Simulation summary

We ran DFT (r2SCAN) on a Ti atom (bonded to 1 O at 2.01 Å and 6 N at 2.17 to 2.24 Å; bonded to the added O; 2.5 Å into the electrode from the electrode's outer plane that the polarization points away from) at interstitial O (2.6 Å into the electrode from the electrode's outer plane that the polarization points towards) in a stack of orthorhombic Hf0.5Zr0.5O2 capacitor with TiN(111) electrodes (remark: one small model of the interface; a lower structure may be missing; the stack's own moments are left out) and found that its Bader charge of Ti (ground state) is 1.88 e. When a Ti–Mg defect pair (Ti_Hf–Mg_Hf) in monoclinic HfO2 (P21/c) (charge 0, atom: Ti with 6 O at 1.92 to 2.30 Å, part of the defect) is calculated with DFT (r2SCAN), the Bader charge of Ti (ground state) is 2.29 e. We ran r2SCAN on r2SCAN+rVV10 geometries on a surface Ti atom (bonded to 9 Ti, and to N and C of the adsorbate; 0.3 Å above the adsorbate-free surface's top heavy atom) beside reacted SiMe3(NMe2) (split into C5H14NSi (on Ti) and H (on Ti)) on bare (0001)-oriented titanium surface (adsorption density 0.84 nm⁻²) (remark: other products may be lower) and found that its Bader charge of Ti (ground state) is 0.60 e and its Bader charge of Ti (with the core hole, counting its charge) is 0.04 e. We ran DFT (r2SCAN) on vacancy-mediated Ti diffusion in hexagonal ZrB2 (P6/mmm) (substitutional on the Zr site, paired with V_Zr) and found that its Bader charge of Ti (in the lowest state) is 1.53 e, its magnetic moment of Ti (in the lowest state) is 0 μB, its relaxation volume (in the lowest state) is -8.3 Å³, its shortest Ti-B distance (in the lowest state) is 2.50 Å and its shortest Ti-Zr distance (in the lowest state) is 3.15 Å.